| formula | theory | remark | energy change on segregation from the lowest-energy site in bulk Al (negative if energetically favourable) [eV] |
|---|---|---|---|
| Ga diffusion along the Σ5 (210)[001] symmetric tilt grain boundary in fcc Al | DFT (r2SCAN) | this method missed its lab check | -0.28 |